Simulation summary

We ran r²SCAN+rVV10 on a surface F atom (bonded to Hf; level with the surface's top heavy atom; one of 3 alike) of fluorinated m-HfO2(-111) slab with 18.3 F atoms per nm² of surface (remark: the surface is metastable, as it has a lower form) and found that its r(F-Hf) is 1.89 angstrom.